DFT results

crystal; space group; case; method; result; measured
MgAl2GeO6; #146; -; MACE-MPA-0 (machine-learned potential); "Voigt–Reuss–Hill shear modulus 117.0 GPa; Young's modulus E in the Hill approximation 293.4 GPa; c11 380.7 GPa; c12 143.9 GPa; c13 93.52 GPa; c33 371.4 GPa"; -
ScTaZr6; P-6m2; -; PET-OMat-S (machine-learned potential); "Voigt–Reuss–Hill shear modulus 32.61 GPa; Young's modulus E in the Hill approximation 87.62 GPa; c11 134.8 GPa; c12 71.55 GPa; c13 65.07 GPa; c33 169.4 GPa"; -
Ir2ZnAl; #131; -; MACE-MPA-0 (machine-learned potential); "Voigt–Reuss–Hill shear modulus 110.4 GPa; Young's modulus E in the Hill approximation 285.8 GPa; highest Gamma-point phonon wavenumber of the calculated cell 339.0 1/cm; energy relative to the Fm-3m ordering 20.75 meV/atom; ν_VRH 0.294; aggregate compressional wave velocity VP 5.127 km/s"; -
YNbO4; I41/amd; -; MACE-MPA-0 (machine-learned potential); "Voigt–Reuss–Hill shear modulus 27.53 GPa; Young's modulus E in the Hill approximation 76.86 GPa; c11 215.0 GPa; c12 74.15 GPa; c13 76.34 GPa; c33 224.1 GPa"; -
La2NiLiSn4; #38; -; PET-OMat-S (machine-learned potential); "Voigt–Reuss–Hill shear modulus 30.59 GPa; Young's modulus E in the Hill approximation 78.55 GPa; ν_VRH 0.284; aggregate compressional wave velocity VP 3.829 km/s; transverse acoustic velocity vT in polycrystalline form 2.104 km/s; elastic-constant Debye temperature TD 240.2 K"; -
InCoGaF6; #5; -; PBEsol; "Voigt–Reuss–Hill shear modulus 13.01 GPa; Young's modulus E in the Hill approximation 35.20 GPa; ν_VRH 0.352; aggregate compressional wave velocity VP 3.693 km/s; transverse acoustic velocity vT in polycrystalline form 1.763 km/s; elastic-constant Debye temperature TD 235.5 K"; -
ZnAl2SnN4; #1; -; PET-OMat-S (machine-learned potential); "Voigt–Reuss–Hill shear modulus 85.39 GPa; Young's modulus E in the Hill approximation 216.6 GPa; highest Gamma-point phonon wavenumber of the calculated cell 728.0 1/cm; relative energy taking the Pm atomic ordering with 46% unlike-species pairs as zero -5.649 meV/atom; ν_VRH 0.269; aggregate compressional wave velocity VP 7.341 km/s"; -
Fe2InSi; #123; -; MACE-MPA-0 (machine-learned potential); "Voigt–Reuss–Hill shear modulus 50.68 GPa; Young's modulus E in the Hill approximation 129.7 GPa; c11 156.0 GPa; c12 59.63 GPa; c13 78.80 GPa; c33 138.0 GPa"; -
Ni4Au2Ag3; #12; -; EAM (force field); "Voigt–Reuss–Hill shear modulus 34.27 GPa; Young's modulus E in the Hill approximation 94.90 GPa; ν_VRH 0.385; aggregate compressional wave velocity VP 3.903 km/s; transverse acoustic velocity vT in polycrystalline form 1.690 km/s; elastic-constant Debye temperature TD 232.3 K"; -
SrLi2O2; I41/amd; -; rigid-ion Morse (force field); "Voigt–Reuss–Hill shear modulus 27.32 GPa; Young's modulus E in the Hill approximation 71.26 GPa; c11 102.0 GPa; c12 13.17 GPa; c13 43.30 GPa; c33 182.1 GPa"; -
RbCuC2; #131; -; PBEsol; "Voigt–Reuss–Hill shear modulus 14.14 GPa; Young's modulus E in the Hill approximation 36.75 GPa; c11 175.7 GPa; c12 3.50 GPa; c13 7.40 GPa"; -
MgCd5S3Te3; P3m1; -; r2SCAN; "Voigt–Reuss–Hill shear modulus 15.02 GPa; Young's modulus E in the Hill approximation 40.76 GPa; c11 68.22 GPa; c12 38.70 GPa; c13 33.44 GPa"; -
Hf3W; #71; at the lattice parameters of Ta3W; PET-OMat-S (machine-learned potential); "Voigt–Reuss–Hill shear modulus 55.50 GPa; Young's modulus E in the Hill approximation 152.3 GPa; ν_VRH 0.372; aggregate compressional wave velocity VP 4.022 km/s; transverse acoustic velocity vT in polycrystalline form 1.813 km/s; elastic-constant Debye temperature TD 233.6 K"; -
CuGaCl4; #82; -; PET-MAD-S 1.6 (machine-learned potential); "Voigt–Reuss–Hill shear modulus 7.20 GPa; Young's modulus E in the Hill approximation 17.81 GPa; c11 15.81 GPa; c12 4.57 GPa; c13 12.10 GPa; c33 25.11 GPa"; -
PdInF6; P2/c; -; PET-MAD-S 1.6 (machine-learned potential); "Voigt–Reuss–Hill shear modulus 24.07 GPa; Young's modulus E in the Hill approximation 57.04 GPa; highest Gamma-point phonon wavenumber of the calculated cell 553.8 1/cm; energy relative to the P-1 ordering -48.93 meV/atom; ν_VRH 0.185; aggregate compressional wave velocity VP 3.491 km/s"; -
Ba2MgSe2F2; #115; at the lattice parameters of Ba2CdSe2F2; SevenNet-0+D3(BJ) (machine-learned potential); "Voigt–Reuss–Hill shear modulus 22.03 GPa; Young's modulus E in the Hill approximation 56.74 GPa; c11 82.37 GPa; c12 21.31 GPa; c13 33.13 GPa; c33 62.28 GPa"; -
Ag2Al5; #12; -; PET-OMat-S (machine-learned potential); "Voigt–Reuss–Hill shear modulus 27.27 GPa; Young's modulus E in the Hill approximation 73.41 GPa; ν_VRH 0.346; aggregate compressional wave velocity VP 4.827 km/s; transverse acoustic velocity vT in polycrystalline form 2.342 km/s; elastic-constant Debye temperature TD 306.4 K"; -
Na2MnS2; Ibam; on the lattice of Na2CoS2; r2SCAN; "Voigt–Reuss–Hill shear modulus 16.66 GPa; Young's modulus E in the Hill approximation 44.72 GPa; largest single-site spin moment (m_max) 4.258 μ_B; ν_VRH 0.342; aggregate compressional wave velocity VP 5.075 km/s; transverse acoustic velocity vT in polycrystalline form 2.485 km/s"; -
Nb8Mo; #139; -; GFN1-xTB (tight binding); "Voigt–Reuss–Hill shear modulus 39.90 GPa; Young's modulus E in the Hill approximation 105.7 GPa; c11 143.3 GPa; c12 77.00 GPa; c13 79.66 GPa; c33 146.5 GPa"; -
Cs2FeF5; #123; -; PET-OMat-S (machine-learned potential); "Voigt–Reuss–Hill shear modulus 11.29 GPa; Young's modulus E in the Hill approximation 28.68 GPa; highest Gamma-point phonon wavenumber of the calculated cell 491.4 1/cm; ν_VRH 0.270; aggregate compressional wave velocity VP 3.087 km/s; transverse acoustic velocity vT in polycrystalline form 1.732 km/s"; -
HfPt7; #225; -; PET-OMAD-S (machine-learned potential); "Voigt–Reuss–Hill shear modulus 79.57 GPa; Young's modulus E in the Hill approximation 215.9 GPa; c11 321.6 GPa; c12 216.2 GPa; c44 104.9 GPa; ν_VRH 0.357"; -
Ru3PtAl4; #166; -; PET-OMat-S (machine-learned potential); "Voigt–Reuss–Hill shear modulus 112.2 GPa; Young's modulus E in the Hill approximation 282.6 GPa; c11 348.1 GPa; c12 122.3 GPa; c13 119.6 GPa; c33 348.6 GPa"; -
fcc Au; -; -; MACE-MPA-0 (machine-learned potential); "Voigt–Reuss–Hill shear modulus 19.48 GPa; Young's modulus E in the Hill approximation 55.76 GPa; c11 151.0 GPa; c12 127.3 GPa; c44 27.16 GPa; ν_VRH 0.431"; shear modulus 28 GPa (hard), Young's modulus 79 GPa (fcc, 293 K, annealed), C11 186 GPa (single crystal, 298 K, adiabatic), C12 157 GPa (fcc), C44 42 GPa (fcc), Poisson's ratio 0.42 (fcc)
Sc3GaAlSb5; Imm2; -; PET-MAD-S 1.6 (machine-learned potential); "Voigt–Reuss–Hill shear modulus 13.28 GPa; Young's modulus E in the Hill approximation 36.54 GPa; ν_VRH 0.375; aggregate compressional wave velocity VP 3.974 km/s; transverse acoustic velocity vT in polycrystalline form 1.775 km/s; elastic-constant Debye temperature TD 185.7 K"; -
Au7Ni2; #162; -; EAM (force field); "Voigt–Reuss–Hill shear modulus 34.40 GPa; Young's modulus E in the Hill approximation 96.53 GPa; c11 223.4 GPa; c12 143.5 GPa; c13 130.4 GPa; c33 234.7 GPa"; -
As2STe2; R-3m; -; rev-vdW-DF2; "Voigt–Reuss–Hill shear modulus 24.05 GPa; Young's modulus E in the Hill approximation 59.27 GPa; c11 104.4 GPa; c12 22.02 GPa; c13 19.78 GPa"; -
NaIn3P2Te2; #115; at the lattice parameters of AgIn3P2Te2; SevenNet-l3i5 (machine-learned potential); "Voigt–Reuss–Hill shear modulus 7.24 GPa; Young's modulus E in the Hill approximation 20.63 GPa; c11 71.09 GPa; c12 28.60 GPa; c13 36.71 GPa; c33 63.40 GPa"; -
Ti3Te4; R-3; -; PBEsol; "Voigt–Reuss–Hill shear modulus 9.66 GPa; Young's modulus E in the Hill approximation 26.37 GPa; c11 47.95 GPa; c12 18.54 GPa; c13 29.14 GPa; c33 45.61 GPa"; -
Ta2MnIr2NiZn2; #115; -; PET-OMat-S (machine-learned potential); "Voigt–Reuss–Hill shear modulus 70.13 GPa; Young's modulus E in the Hill approximation 189.8 GPa; c11 334.1 GPa; c12 121.5 GPa; c13 192.9 GPa; c33 261.4 GPa"; -
Ta3B2; #127; -; PET-OMat-S (machine-learned potential); "Voigt–Reuss–Hill shear modulus 172.3 GPa; Young's modulus E in the Hill approximation 424.3 GPa; c11 509.4 GPa; c12 129.2 GPa; c13 159.0 GPa; c33 452.1 GPa"; -
Si3As4; P-43m; -; r2SCAN; "Voigt–Reuss–Hill shear modulus 46.52 GPa; Young's modulus E in the Hill approximation 113.0 GPa; c11 111.0 GPa; c12 43.63 GPa; c44 57.73 GPa"; -
ordered In0.4Ga0.6As; #44; -; MACE-MPA-0 (machine-learned potential); "Voigt–Reuss–Hill shear modulus 25.13 GPa; Young's modulus E in the Hill approximation 65.51 GPa; ν_VRH 0.303; Vickers hardness HV from an empirical formula 3.795 GPa; aggregate compressional wave velocity VP 4.145 km/s; transverse acoustic velocity vT in polycrystalline form 2.202 km/s"; -